{"compound": "hydroxylated monoclinic HfO2(-111), with 2.3 terminal OH and 2.3 bridging OH per nm²", "system": "Hf atom (in C9H21HfO3; bonded to 3 O, and to 2 O of the surface) of the adsorbed product of the step O-H* + Hf(OiPr)4 → O-Hf(OiPr)3* + iPrOH, coverage 0.76 per nm²", "method": "r2SCAN ΔSCF on r2SCAN+rVV10 geometries", "remark": "its lab check passed, but had no case like this; its calibration, in a metal, may not carry over; the product may have lower forms; less sure for a transition metal in a compound", "core-level Hf 4f7/2 binding energy (from the vacuum level of the adsorbate-free surface, calibrated to one measured line) [eV]": 21.25}